According to transition-state theory on rev-vdW-DF2//r2SCAN+rVV10, trimethylamine adsorbed on amorphous Si3N4, surface groups: 4.3 NH2/nm² + 4.3 NH/nm² (in-plane cell area 1.16 nm², pressure of the gas 10 Pa) (remark: not checked against measurements; one patch of a glass that a learned potential made; the slab has a lower form) has a log10 of the equilibrium fractional coverage of the molecular (non-dissociated) precursor state at 250 °C, ignoring its reactions of -7.4.
According to ωB97M-V without VV10//ωB97X-D3(BJ), gaseous SnCl2(NHMe2) (name: dichloro(dimethylamine)tin) (remark: not checked against measurements) has an α_iso (static, electronic) of 16.1 Å^3.
According to rev-vdW-DF2, the band of the symmetric Si-H stretch of SiH2 bonded to I and O (one mode per cell) at the reacting site before the step O-SiH2I* + H2O → O-SiH2(OH)* + HI (earlier: SiH2I2 binds at O-H and loses I as HI) on α-cristobalite SiO2(101) surface with 4.9 single silanol groups per nm² (in-plane cell area of 1.6 nm²) (remark: such values missed their lab check in r2SCAN+rVV10) has a vibrational frequency in the harmonic approximation of 2191 1/cm.
At the rev-vdW-DF2 level, Co(CO)3(NO) on CoSi2(111) with Si termination and an Co precoverage of 2.7 per nm² (in-plane cell area 1.12 nm²) (remark: an adsorbed state may be short-lived; it may split as it lands) shows a net QTAIM charge on the adsorbate of -0.89 e, a Δφ on adsorption of 0.56 eV and a maximum harmonic vibrational wavenumber of the adsorbate of 2041 1/cm.
According to PBEsol on r2SCAN+rVV10 geometries, a shorted capacitor of polar (Pca21) Hf0.5Zr0.5O2 (001) between W(110) electrodes (8 cation planes thick, ordered alloy, bcc W strained to fit the film, abrupt single-domain model, polarization counted from cubic fluorite, polarized from bottom to top, with one O moved from the film's outermost layer into the electrode at the bottom interface, one per 79 Å², neutral cell) (remark: not checked against measurements; the moved atom left the layer that it was put in; an unfinished lab check has two electrodes in the wrong order) has an O transfer energy from the film into the electrode of 3.38 eV.
According to DFT-HSE06, an O_i center in m-ZrO2 (charge +1, spin 1/2, about C1 symmetry, nucleus: O with 3 Zr at 2.06 to 2.15 Å and 1 O at 2.32 Å, 2.32 Å from the atom with the most spin) (remark: this charge is never the stable one) has a smallest-magnitude principal value of the ¹⁷O hyperfine tensor of -5.15 MHz, an intermediate-magnitude principal value of the ¹⁷O hyperfine tensor of -5.57 MHz, a largest-magnitude principal value of the ¹⁷O hyperfine tensor of -56.3 MHz and a core correction A1c to the ¹⁷O Fermi-contact hyperfine coupling of 14.4 MHz.
According to optB88-vdW//r2SCAN+rVV10, the reaction Si2H6 → SiH2(SiH3)* + H* on p(2×2) asymmetric-dimer structure of clean Si(100) (A = 1.18 nm² per cell) (remark: not checked against measurements) has a ΔE, separated reactants → adsorbed products of -2.08 eV.
According to CCSD(T)//PBE0-D3(BJ), the gas-phase reaction EtCpH → EtCp + H (EtCpH: 1-ethylcyclopentadiene) (remark: not checked against measurements) has a ΔH_rxn at 298 K of 340.7 kJ/mol.